r²SCAN predicts that a neutral Ir antisite on the Ag site in AgIrBa<sub>2</sub>C [P4/mmm, #123] (30-atom host supercell) has a N(E) within ~0.4 eV of E<sub>F</sub> of 0.361 states/eV per atom.
PBEsol gives a Li-on-Pd substitution in AuPdTi<sub>6</sub> [Pm-3, #200] (1 out of 4) a N(E) within ~0.4 eV of E<sub>F</sub> of 1.226 states/eV per atom.
PBEsol predicts that Ag<sub>3</sub>Gd<sub>3</sub>SiGe<sub>2</sub> [P-6, #174] has a N(E) within ~0.4 eV of E<sub>F</sub> of 0.337 states/eV per atom, a spin polarization near the Fermi level of -31.71 %, a maximum site-projected spin moment of 6.997 Bohr magnetons and a mixing energy relative to GdAgSi and GdAgGe in the P-62m structure of 0.733 meV/atom.
HSE06 predicts that BiIn<sub>2</sub>SbO<sub>4</sub> [P2/m, #10] (remark: doubtful) has a N(E) within ~0.4 eV of E<sub>F</sub> of 0.138 states/eV per atom.
r²SCAN gives La3Fe2Sb3O14 [R-3m] a N(E) within ~0.4 eV of E<sub>F</sub> of 0.187 states/eV per atom, a spin polarization near the Fermi level of -97.15 % and a maximum site-projected spin moment of 3.748 Bohr magnetons.
optB88-vdW gives ZrY<sub>2</sub>CaP<sub>4</sub> [P2/m, #10] a N(E) within ~0.4 eV of E<sub>F</sub> of 0.168 states/eV per atom.
r²SCAN predicts that a Sc-on-Ta substitution (site 1 of 4) in MoNb<sub>2</sub>Ta<sub>5</sub>C<sub>8</sub> [C2/m, #12] (1 out of 10) has a N(E) within ~0.4 eV of E<sub>F</sub> of 0.314 states/eV per atom.
r²SCAN predicts that a neutral Al monovacancy (5-fold site) in Al<sub>4</sub>La [I4/mmm, #139] (25-atom host supercell) has a N(E) within ~0.4 eV of E<sub>F</sub> of 0.425 states/eV per atom.
LDA gives a Pb-on-Sn substitution in SnCu<sub>4</sub>Mg [F-43m, #216] (1 out of 4) a N(E) within ~0.4 eV of E<sub>F</sub> of 0.209 states/eV per atom.
r²SCAN predicts that a Li-on-Al substitution in Al<sub>2</sub>Pd [Fm-3m, #225] (1 out of 32) (remark: doubtful) has a N(E) within ~0.4 eV of E<sub>F</sub> of 0.344 states/eV per atom.
HSE06 gives C15 Co<sub>2</sub>Nb a N(E) within ~0.4 eV of E<sub>F</sub> of 0.871 states/eV per atom.
HSE06 gives BiZr<sub>8</sub> [I4/mmm, #139] a N(E) within ~0.4 eV of E<sub>F</sub> of 0.887 states/eV per atom.
PBEsol gives a Cu-on-Sn substitution in SnGeTe<sub>3</sub> [Ima2, #46] (1 out of 6) a N(E) within ~0.4 eV of E<sub>F</sub> of 0.347 states/eV per atom.
PBEsol gives an Au-on-Mg substitution in AlY<sub>3</sub>Mg<sub>2</sub> [P-3m1, #164] (1 out of 12) a N(E) within ~0.4 eV of E<sub>F</sub> of 0.855 states/eV per atom.
r²SCAN predicts that a neutral Cu vacancy in Co3CuN [Pm-3m] (35-atom cell) has a N(E) within ~0.4 eV of E<sub>F</sub> of 0.488 states/eV per atom, a spin polarization near the Fermi level of -63.87 %, a total spin magnetic moment of the cell of 35.49 Bohr magnetons and a maximum site-projected spin moment of 1.693 Bohr magnetons.
HSE06 gives a Ca-on-Ba substitution in GaZnBa [P6<sub>3</sub>/mmc, #194] (1 out of 8) a N(E) within ~0.4 eV of E<sub>F</sub> of 0.703 states/eV per atom.
PBEsol gives a Gd-on-Nb substitution in NbS [P3m1, #156] (1 out of 18) a N(E) within ~0.4 eV of E<sub>F</sub> of 0.594 states/eV per atom, a spin polarization near the Fermi level of -3.99 %, a total spin magnetic moment of the cell of 6.711 Bohr magnetons and a maximum site-projected spin moment of 6.798 Bohr magnetons.
r²SCAN predicts that a neutral Ta vacancy (next to 12 Co, 1 Mo and 3 Nb) in Ta2NbMoCo8 [P3m1] (36-atom cell) has a N(E) within ~0.4 eV of E<sub>F</sub> of 1.095 states/eV per atom, a spin polarization near the Fermi level of -23.55 %, a total spin magnetic moment of the cell of 37.07 Bohr magnetons and a maximum site-projected spin moment of 1.681 Bohr magnetons.
HSE12 predicts that a neutral Nb monovacancy in Mo<sub>3</sub>NbTa<sub>4</sub> [Pmmm, #47] (32-atom host supercell) has a N(E) within ~0.4 eV of E<sub>F</sub> of 0.740 states/eV per atom.
PBEsol predicts that Li substituting for Ag in Ca2Ag [I4/mmm] (1 in 9) has a N(E) within ~0.4 eV of E<sub>F</sub> of 0.861 states/eV per atom.
rev-vdW-DF2 gives a Nb-on-Ti substitution in Sn<sub>3</sub>Ir<sub>2</sub>Ti<sub>3</sub> [P-62m, #189] (1 out of 9) a N(E) within ~0.4 eV of E<sub>F</sub> of 0.715 states/eV per atom.
SCAN+rVV10 predicts that SiTe [P-3m1, #164] (remark: doubtful) has a N(E) within ~0.4 eV of E<sub>F</sub> of 0.152 states/eV per atom.
r²SCAN predicts that P substituting for Te (site 2 of 2) in Pt2SSe2Te [Pm] (1 in 4) has a N(E) within ~0.4 eV of E<sub>F</sub> of 0.199 states/eV per atom.
vdW-DF2 predicts that Pb substituting for Al (8-fold site) in RhCo2NiAl4 [R-3m] (6.25% Pb) has a N(E) within ~0.4 eV of E<sub>F</sub> of 0.495 states/eV per atom, a spin polarization near the Fermi level of -3.09 %, a total spin magnetic moment of the cell of 5.629 Bohr magnetons and a maximum site-projected spin moment of 0.580 Bohr magnetons.
PBEsol predicts that Al<sub>8</sub>Co<sub>4</sub>Sc [I4/mmm, #139] (remark: doubtful: it relaxed to a cell whose proportions differ from the given one's by over 8%) has a N(E) within ~0.4 eV of E<sub>F</sub> of 0.700 states/eV per atom.
r²SCAN predicts that Zn<sub>3</sub>Au<sub>4</sub>Y [R-3m, #166] has a N(E) within ~0.4 eV of E<sub>F</sub> of 0.350 states/eV per atom.
r²SCAN gives a C-on-O substitution in Sn<sub>2</sub>La<sub>6</sub>NO [Fm-3m, #225] (1 out of 4) (remark: doubtful) a N(E) within ~0.4 eV of E<sub>F</sub> of 0.664 states/eV per atom.
LDA predicts that a Ge-on-Al substitution in A15 AlV<sub>3</sub> (with 25% germanium) has a N(E) within ~0.4 eV of E<sub>F</sub> of 1.464 states/eV per atom, a total spin magnetic moment of the cell of 0.001 Bohr magnetons and a maximum site-projected spin moment of 0.000 Bohr magnetons.
MS0 gives a C-on-P substitution in ScBa<sub>2</sub>P<sub>2</sub> [C2/c, #15] (1 out of 12) a N(E) within ~0.4 eV of E<sub>F</sub> of 0.548 states/eV per atom.
r²SCAN gives Ir<sub>2</sub>RuWO<sub>8</sub> [Cmm2, #35] a N(E) within ~0.4 eV of E<sub>F</sub> of 0.446 states/eV per atom.
HSE06 gives an Ag-on-Fe substitution in L21 AlFeCo<sub>2</sub> (1 out of 8) a N(E) within ~0.4 eV of E<sub>F</sub> of 0.400 states/eV per atom, a spin polarization near the Fermi level of -32.92 %, a total spin magnetic moment of the cell of 39.66 Bohr magnetons and a maximum site-projected spin moment of 3.204 Bohr magnetons.
HSE06 predicts that a neutral Mo antisite on the W site in B2 MoW (32-atom host supercell) has a N(E) within ~0.4 eV of E<sub>F</sub> of 0.369 states/eV per atom.